Computed values

| formula | space group | functional | result | experiment |
|---|---|---|---|---|
| NbTaO5 | P-1 | r²SCAN+D4 | ρ_calc 7.04 g/cm3; energy above the convex hull of competing phases 2 meV per atom | - |
| Zr2AsPo2 | R-3m | r²SCAN+rVV10 | ρ_calc 8.20 g/cm3; energy above the convex hull of competing phases -30 meV per atom; cohesive energy (E_coh) 5.00 eV per atom; total density of states (TDOS) at E_F 0.38 per eV per atom | - |
| elpasolite-type K2NaGaF6 | Fm-3m | DFT-r2SCAN | ρ_calc 3.41 g/cm3; energy above the convex hull of competing phases -44 meV per atom; cohesive energy (E_coh) 4.18 eV per atom | - |
| AgBa2LiAs2 | P-6m2 | r²SCAN+rVV10 | ρ_calc 5.50 g/cm3; energy above the convex hull of competing phases 1 meV per atom; cohesive energy (E_coh) 3.63 eV per atom | - |
| OsV5Li2 | P-4m2 | DFT-r2SCAN | ρ_calc 7.27 g/cm3; energy above the convex hull of competing phases 489 meV per atom; cohesive energy (E_coh) 4.07 eV per atom; total density of states (TDOS) at E_F 0.88 per eV per atom | - |
| Pt3Li5Sb3 | P3m1 | DFT-r2SCAN | ρ_calc 8.16 g/cm3; energy above the convex hull of competing phases 62 meV per atom; cohesive energy (E_coh) 3.62 eV per atom; total density of states (TDOS) at E_F 0.18 per eV per atom | - |
| 1T-Sc2CCl2 | P-3m1 | r²SCAN+D4 | ρ_calc 3.16 g/cm3; energy above the convex hull of competing phases -59 meV per atom | - |
| GaH6P3O6 | R-3c | DFT-r2SCAN | ρ_calc 1.77 g/cm3; cohesive energy (E_coh) 4.00 eV per atom | - |
| Hf2InC MAX phase | P63/mmc | DFT-r2SCAN | ρ_calc 11.42 g/cm3; energy above the convex hull of competing phases -54 meV per atom; cohesive energy (E_coh) 6.50 eV per atom; total density of states (TDOS) at E_F 0.23 per eV per atom | density = 11.57 g/cm³ (theoretical density from lattice parameters) |
| Tl12PtAc4 | Im-3m | DFT-r2SCAN | ρ_calc 11.77 g/cm3; energy above the convex hull of competing phases 41 meV per atom; cohesive energy (E_coh) 3.02 eV per atom; total density of states (TDOS) at E_F 0.39 per eV per atom | - |
| metaboric acid | P2_1 | DFT-PBEsol | ρ_calc 2.63 g/cm3 | HBO2 (I, cubic, P-43n): density = 2.486 g/cm³ |
| RhTaP | Pnma | DFT-r2SCAN | ρ_calc 12.39 g/cm3; energy above the convex hull of competing phases 32 meV per atom; cohesive energy (E_coh) 6.45 eV per atom; total density of states (TDOS) at E_F 0.56 per eV per atom | - |